tetragonal Mg₄SSe₃ [#121] by DFT-r2SCAN -> V/N 25.2 Å³ per atom
orthorhombic Pt₂Ag₅Au₅ [#47], 1 + 1 superlattice by DFT-r2SCAN -> formation energy from the elements -0.05 eV/atom
trigonal SrPb₂ [#164] by vdW-DF2 -> formation energy from the elements -0.42 eV/atom
TaNbV2Cr2 [Imm2], 1 + 1 superlattice by PBEsol+DMFT -> theoretical band gap E_g 0.00 eV
orthorhombic BaAg₂ZnGe [#44] by DFT-PBEsol -> formation energy from the elements -0.24 eV/atom
Y2Co3Ru3Ni4 [P6/mmm], 2 + 2 superlattice by DFT-PBEsol -> D(E) averaged from about 0.4 eV below to about 0.4 eV above E_F 1.238 states/eV per atom, electron spin polarization in an energy window around E_F -33.30 %, maximum local spin moment 1.446 Bohr magnetons
Co4Ag2AlSn [P4/mmm], 2 + 2 superlattice by DFT-PBEsol -> density 9.389 g/cm³, ⟨d_NN⟩ 2.563 angstrom, unit-cell edge length a 4.073 angstrom, average distance between Al and its 12 nearest neighbours 2.649 angstrom, average distance between Sn and its 12 nearest neighbours 2.718 angstrom
orthorhombic NiIrGe₂ [#26], 1 + 1 superlattice by DFT-r2SCAN -> D(E) averaged from about 0.4 eV below to about 0.4 eV above E_F 0.304 states/eV per atom
tetragonal GeS₂ [#122] by MGGAC -> theoretical band gap E_g 3.56 eV; vs lab value: GeS2 (amorphous): optical gap 3.07 eV (298 K, Tauc gap)
hexagonal Ti₂SeS [#187], 3 + 3 superlattice by DFT-PBEsol -> D(E) averaged from about 0.4 eV below to about 0.4 eV above E_F 0.587 states/eV per atom
orthorhombic LaCoInGaBi [#25], 2 + 2 superlattice by DFT-HSE06 -> D(E) averaged from about 0.4 eV below to about 0.4 eV above E_F 0.454 states/eV per atom
tetragonal PtZn₃ [#139] by AM05 -> D(E) averaged from about 0.4 eV below to about 0.4 eV above E_F 0.236 states/eV per atom
ScZrP2 [R-3m] by HSEsol -> theoretical band gap E_g 0.00 eV
Cu2Ni2InSb [Imm2], 1 + 1 superlattice by DFT-r2SCAN -> formation energy from the elements 0.07 eV/atom
hexagonal BaAgBi [#194] by PBEsol+D3(BJ) (remark: doubtful: it includes the strain energy of another functional's geometry) -> formation energy from the elements -0.65 eV/atom
hexagonal TaNbB₄ [#191], 1 + 1 superlattice by WC+SOC -> D(E) averaged from about 0.4 eV below to about 0.4 eV above E_F 0.332 states/eV per atom
orthorhombic IrRhGe₂ [#26], 1 + 1 superlattice by DFT-HSE06 (remark: doubtful: it relaxed to a cell whose proportions differ from the given one's by over 8%) -> formation energy from the elements -0.60 eV/atom
SrY2Se2S2 [P2], 2 + 2 superlattice by DFT-HSE06 -> average distance between Se and its 4 nearest neighbours 2.909 angstrom, average distance between S and its 4 nearest neighbours 2.826 angstrom
triclinic YLuNb₂O₈ [#2], 2 + 2 superlattice by DFT-PBEsol -> V/N 11.9 Å³ per atom
orthorhombic TaMoS₃Se [#26] by r2SCAN+rVV10 -> formation energy from the elements -1.08 eV/atom
monoclinic In₂SeS [#10], 1 + 1 superlattice by PBEsol+D3 (remark: doubtful: it relaxed to a cell whose proportions differ from the given one's by over 8%) -> electron effective mass m* 0.27 mₑ
trigonal NbWIr₆ [#164], 2 + 2 superlattice by DFT-r2SCAN -> D(E) averaged from about 0.4 eV below to about 0.4 eV above E_F 0.464 states/eV per atom
orthorhombic Nb₂V₂PdIn [#35], 2 + 2 superlattice by DFT-r2SCAN -> average distance between V and its 14 nearest neighbours 2.908 angstrom
orthorhombic Zr₂PdPtCu₂In₂ [#47], 2 + 2 superlattice by DFT-PBEsol -> D(E) averaged from about 0.4 eV below to about 0.4 eV above E_F 0.427 states/eV per atom